We ran MACE-MPA-0 (machine-learned potential) on RhLi7 [Fm-3m] and found that its VRH shear modulus G is 9.55 GPa, its isotropic Young's modulus in the Voigt–Reuss–Hill (VRH) scheme is 25.69 GPa, its elastic constant C11 is 30.99 GPa, its elastic constant C12 is 25.93 GPa, its elastic constant C44 is 21.21 GPa and its Poisson's ratio (Voigt–Reuss–Hill average) is 0.345.

We ran rVV10 on C₁₀H₈Br₂I₂Sb₂Pt [P-1] and found that its VRH shear modulus G is 6.38 GPa, its isotropic Young's modulus in the Voigt–Reuss–Hill (VRH) scheme is 17.36 GPa and its Poisson's ratio (Voigt–Reuss–Hill average) is 0.360.

We ran PET-OMAD-S (machine-learned potential) on BaRu2AsP [I4mm] and found that its VRH shear modulus G is 46.38 GPa, its isotropic Young's modulus in the Voigt–Reuss–Hill (VRH) scheme is 117.5 GPa, its elastic constant C11 is 182.8 GPa, its elastic constant C12 is 69.07 GPa, its elastic constant C13 is 55.60 GPa and its elastic constant C33 is 87.69 GPa.

When BaAgSeF [P4/nmm] is calculated with vdW-DF3-opt1, the VRH shear modulus G is 25.61 GPa, the isotropic Young's modulus in the Voigt–Reuss–Hill (VRH) scheme is 66.83 GPa, the elastic constant C11 is 103.4 GPa, the elastic constant C12 is 32.98 GPa and the elastic constant C13 is 45.80 GPa.

We ran MACE-MPA-0 (machine-learned potential) on BaZrSnO₅ [C2/c] and found that its VRH shear modulus G is 29.92 GPa, its isotropic Young's modulus in the Voigt–Reuss–Hill (VRH) scheme is 80.31 GPa, its Poisson's ratio (Voigt–Reuss–Hill average) is 0.342, its polycrystalline longitudinal sound velocity is 4.883 km/s, its transverse wave speed c_T in a polycrystalline solid is 2.391 km/s and its Θ_D (elastic) is 311.3 K.

We ran MACE-MPA-0 (machine-learned potential) on CoAg₃Sn₄ [P-3m1] and found that its VRH shear modulus G is 18.08 GPa, its isotropic Young's modulus in the Voigt–Reuss–Hill (VRH) scheme is 49.42 GPa, its elastic constant C11 is 79.66 GPa, its elastic constant C12 is 58.27 GPa, its elastic constant C13 is 45.00 GPa and its elastic constant C33 is 102.0 GPa.

When MgPbZn2Se2S2 [Cm] is calculated with PET-OMat-S+D3(BJ) (machine-learned potential), the VRH shear modulus G is 13.70 GPa, the isotropic Young's modulus in the Voigt–Reuss–Hill (VRH) scheme is 37.78 GPa, the Poisson's ratio (Voigt–Reuss–Hill average) is 0.379, the polycrystalline longitudinal sound velocity is 3.626 km/s, the transverse wave speed c_T in a polycrystalline solid is 1.602 km/s and the Θ_D (elastic) is 190.1 K.

We ran rVV10 on CdCoSe₂ [P-4m2] (remark: not the ground state) and found that its VRH shear modulus G is 10.54 GPa, its isotropic Young's modulus in the Voigt–Reuss–Hill (VRH) scheme is 27.84 GPa, its elastic constant C11 is 55.75 GPa, its elastic constant C12 is 20.64 GPa, its elastic constant C13 is 19.44 GPa and its elastic constant C33 is 24.64 GPa.

We ran r2SCAN meta-GGA on CrMn₂Pd [Fm-3m] (remark: doubtful: the cell is unstable against strain in DFT) and found that its VRH shear modulus G is 39.88 GPa, its isotropic Young's modulus in the Voigt–Reuss–Hill (VRH) scheme is 106.8 GPa, its elastic constant C11 is 133.4 GPa, its elastic constant C12 is 99.68 GPa, its elastic constant C44 is 70.11 GPa and its Poisson's ratio (Voigt–Reuss–Hill average) is 0.339.

When HgBe₆Te₇ [I-4m2] is calculated with MACE-MPA-0 (machine-learned potential), the VRH shear modulus G is 31.05 GPa, the isotropic Young's modulus in the Voigt–Reuss–Hill (VRH) scheme is 79.49 GPa, the elastic constant C11 is 110.8 GPa, the elastic constant C12 is 23.95 GPa, the elastic constant C13 is 46.18 GPa and the elastic constant C33 is 87.67 GPa.

When Sr₂IrAl₂ [C2/m] is calculated with MACE-MPA-0 (machine-learned potential), the VRH shear modulus G is 20.69 GPa, the isotropic Young's modulus in the Voigt–Reuss–Hill (VRH) scheme is 52.86 GPa, the Poisson's ratio (Voigt–Reuss–Hill average) is 0.278, the polycrystalline longitudinal sound velocity is 3.601 km/s, the transverse wave speed c_T in a polycrystalline solid is 1.998 km/s and the Θ_D (elastic) is 220.8 K.

When TiSnSe [P4/nmm] is calculated with PET-OMAD-S (machine-learned potential), the VRH shear modulus G is 46.50 GPa, the isotropic Young's modulus in the Voigt–Reuss–Hill (VRH) scheme is 120.2 GPa, the elastic constant C11 is 157.6 GPa, the elastic constant C12 is 85.07 GPa, the elastic constant C13 is 46.96 GPa and the elastic constant C33 is 192.7 GPa.

When ordered CdSe₀.₅Te₀.₅ [P3m1] is calculated with SG4, the VRH shear modulus G is 13.35 GPa, the isotropic Young's modulus in the Voigt–Reuss–Hill (VRH) scheme is 36.47 GPa, the elastic constant C11 is 64.30 GPa, the elastic constant C12 is 38.03 GPa and the elastic constant C13 is 32.50 GPa.

We ran EAM (force field) on PtCo8 [I4/mmm] and found that its VRH shear modulus G is 56.63 GPa, its isotropic Young's modulus in the Voigt–Reuss–Hill (VRH) scheme is 153.8 GPa, its elastic constant C11 is 282.8 GPa, its elastic constant C12 is 95.15 GPa, its elastic constant C13 is 162.0 GPa and its elastic constant C33 is 215.9 GPa.

When Sr₂Pd₄ZnGe₃ [P-4m2] is calculated with SevenNet-0 (machine-learned potential), the VRH shear modulus G is 14.08 GPa, the isotropic Young's modulus in the Voigt–Reuss–Hill (VRH) scheme is 39.98 GPa, the elastic constant C11 is 104.7 GPa, the elastic constant C12 is 58.09 GPa, the elastic constant C13 is 81.88 GPa and the elastic constant C33 is 109.5 GPa.

When ZnV₂O₆ [Amm2] is calculated with MACE-MPA-0+D3(BJ) (machine-learned potential), the VRH shear modulus G is 18.64 GPa, the isotropic Young's modulus in the Voigt–Reuss–Hill (VRH) scheme is 50.97 GPa, the Poisson's ratio (Voigt–Reuss–Hill average) is 0.367, the polycrystalline longitudinal sound velocity is 5.319 km/s, the transverse wave speed c_T in a polycrystalline solid is 2.435 km/s and the Θ_D (elastic) is 328.0 K.

When CoPt5 [C2/m] is calculated with EAM (force field), the VRH shear modulus G is 74.83 GPa, the isotropic Young's modulus in the Voigt–Reuss–Hill (VRH) scheme is 206.3 GPa, the Poisson's ratio (Voigt–Reuss–Hill average) is 0.378, the polycrystalline longitudinal sound velocity is 4.375 km/s, the transverse wave speed c_T in a polycrystalline solid is 1.935 km/s and the Θ_D (elastic) is 267.7 K.

When Cr₆CoAl [P4/mmm] is calculated with SevenNet-l3i5 (machine-learned potential), the VRH shear modulus G is 14.05 GPa, the isotropic Young's modulus in the Voigt–Reuss–Hill (VRH) scheme is 41.12 GPa, the elastic constant C11 is 216.7 GPa, the elastic constant C12 is 143.7 GPa, the elastic constant C13 is 183.4 GPa and the elastic constant C33 is 249.4 GPa.

When InGeTe₂ [Imma] is calculated with PET-MAD-S 1.6 (machine-learned potential), the VRH shear modulus G is 25.02 GPa, the isotropic Young's modulus in the Voigt–Reuss–Hill (VRH) scheme is 62.96 GPa, the maximum phonon frequency at Γ (simulation cell) is 142.6 cm⁻¹, the energy relative to the R-3m ordering is 1.552 meV atom⁻¹, the Poisson's ratio (Voigt–Reuss–Hill average) is 0.258 and the polycrystalline longitudinal sound velocity is 3.447 km/s.

When NaAgTlPO₄ [I-4] is calculated with MACE-MPA-0 (machine-learned potential), the VRH shear modulus G is 11.72 GPa, the isotropic Young's modulus in the Voigt–Reuss–Hill (VRH) scheme is 32.78 GPa, the elastic constant C11 is 81.43 GPa, the elastic constant C12 is 46.49 GPa, the elastic constant C13 is 47.29 GPa and the elastic constant C33 is 53.86 GPa.

We ran PET-OMAD-S (machine-learned potential) on Ta₄V₆GeSi [P-3m1] and found that its VRH shear modulus G is 77.71 GPa, its isotropic Young's modulus in the Voigt–Reuss–Hill (VRH) scheme is 205.0 GPa, its elastic constant C11 is 276.4 GPa, its elastic constant C12 is 135.1 GPa, its elastic constant C13 is 138.8 GPa and its elastic constant C33 is 327.5 GPa.

We ran rev-vdW-DF2 on MgY2Te4 [R-3m] and found that its VRH shear modulus G is 18.24 GPa, its isotropic Young's modulus in the Voigt–Reuss–Hill (VRH) scheme is 45.47 GPa, its elastic constant C11 is 67.81 GPa, its elastic constant C12 is 17.93 GPa and its elastic constant C13 is 14.31 GPa.

We ran PET-OMat-S (machine-learned potential) on Mn3PtPd2 [P4/mmm] (remark: not the ground state) and found that its VRH shear modulus G is 45.65 GPa, its isotropic Young's modulus in the Voigt–Reuss–Hill (VRH) scheme is 121.6 GPa, its elastic constant C11 is 168.8 GPa, its elastic constant C12 is 69.42 GPa, its elastic constant C13 is 117.1 GPa and its elastic constant C33 is 151.1 GPa.

When SrWAs₃ [C2/m] is calculated with PET-OMAD-S (machine-learned potential), the VRH shear modulus G is 21.09 GPa, the isotropic Young's modulus in the Voigt–Reuss–Hill (VRH) scheme is 53.89 GPa, the Poisson's ratio (Voigt–Reuss–Hill average) is 0.278, the polycrystalline longitudinal sound velocity is 3.308 km/s, the transverse wave speed c_T in a polycrystalline solid is 1.835 km/s and the Θ_D (elastic) is 204.6 K.